{"formula": "Bi₃B₅O₁₂", "sg": "Pnma", "case": "Ce atom occupying a Bi lattice site, site 8d at 0.01 0.51 0.6", "xc": "r2SCAN+rVV10 with HSE06 band edges", "photoluminescence linewidth at 300 K for recombination of a conduction-band electron with the defect in charge state +1 [eV]": 0.67}
{"formula": "NaBa3TaO6", "sg": "R-3c", "case": "Ti on Ta's site", "xc": "r2SCAN with HSE06 band edges", "photoluminescence linewidth at 300 K for recombination of a conduction-band electron with the defect in charge state 0 [eV]": 0.62}
{"formula": "Hg₂P₂Se₆", "sg": "C2/c", "case": "Br atom occupying a Se lattice site, site 8f at 0.21 0.11 0.16", "xc": "r2SCAN+rVV10 with HSE06 band edges", "full width at half maximum of the emission band at 300 K for hole capture at charge -1 [eV]": 0.40}
{"formula": "Ca₅SeS₄", "sg": "C2/m", "case": "S vacancy, site 4i at 0.4 0 0.1", "xc": "r2SCAN with HSE06 band edges", "remark": "further charges may be stable", "photoluminescence linewidth at 300 K for recombination of a conduction-band electron with the defect in charge state +2 [eV]": 0.41}
{"formula": "zinc-blende indium(III) phosphide", "case": "interstitial Pt", "xc": "r2SCAN+rVV10 with HSE06 band edges", "remark": "further charges may be stable", "photoluminescence linewidth at 300 K for recombination of a conduction-band electron with the defect in charge state +1 [eV]": 0.23}
{"formula": "InTa(PO₄)₂(SO₄)", "sg": "Cc", "case": "Mg atom occupying an In lattice site", "xc": "r2SCAN with HSE06 band edges", "remark": "further charges may be stable", "photoluminescence linewidth at 300 K for recombination of a conduction-band electron with the defect in charge state 0 [eV]": 0.85}
{"formula": "CaSn(BO3)2", "sg": "R-3", "case": "Li on Ca's site", "xc": "r2SCAN with HSE06 band edges", "remark": "further charges may be stable", "photoluminescence linewidth at 300 K for recombination of a conduction-band electron with the defect in charge state 0 [eV]": 0.83}
{"formula": "calcium chromate(VI)", "sg": "I4₁/amd", "case": "Cl atom occupying an O lattice site", "xc": "r2SCAN with HSE06 band edges", "full width at half maximum of the emission band at 300 K for hole capture at charge 0 [eV]": 0.61}
{"formula": "Rb₂AgAs₃Se₆", "sg": "P2₁/c", "case": "interstitial H", "xc": "r2SCAN+rVV10 with HSE06 band edges", "full width at half maximum of the emission band at 300 K for hole capture at charge 0 [eV]": 0.36}
{"formula": "wurtzite aluminium nitride", "sg": "P6₃mc", "case": "interstitial Co", "xc": "HSE06 hybrid DFT", "photoluminescence linewidth at 300 K for recombination of a conduction-band electron with the defect in charge state +2 [eV]": 0.61}
{"formula": "chalcopyrite GaAlAs₂", "sg": "I4̄2d", "case": "As vacancy", "xc": "r2SCAN with HSE06 band edges", "remark": "further charges may be stable", "photoluminescence linewidth at 300 K for recombination of a conduction-band electron with the defect in charge state +1 [eV]": 0.36}
{"formula": "ZnGaON", "sg": "Pca2₁", "case": "Li atom occupying a Zn lattice site", "xc": "r2SCAN with HSE06 band edges", "remark": "further charges may be stable", "photoluminescence linewidth at 300 K for recombination of a conduction-band electron with the defect in charge state 0 [eV]": 0.53}